First-principles data

Calculations on Ga substituting for Ti in Ti3Sn (space group Pm-3m) (1 in 24) with SG4 (remark: doubtful: it includes the strain energy of another functional's geometry) yield a substitution energy of -0.44 eV. With M08-SO, we obtain for Cd4S3Te (space group P-4m2) a computed widest gap near the Fermi level of 2.829 eV and a computed gap between filled and empty levels of 2.829 eV. Calculations on Se substituting for O (site 3 of 4) in Ba4Ti3O10 (space group Fmm2) (1 in 20) with DFT-HSE06 yield a computed widest gap near the Fermi level of 2.974 eV and a computed gap between filled and empty levels of 2.974 eV. With DFT-PBEsol, we obtain for the V_Sn× defect (site 2 of 5) in Sn5Ge4Si (space group Cm) (30 atoms per supercell) a density of states within about 0.4 eV of the Fermi level of 0.260 states/eV per atom.